Simulation summary

Calculations on Bi3S4 (R-3m, #166) with optB88-vdW yield a volume of 26.7 Å³ per atom.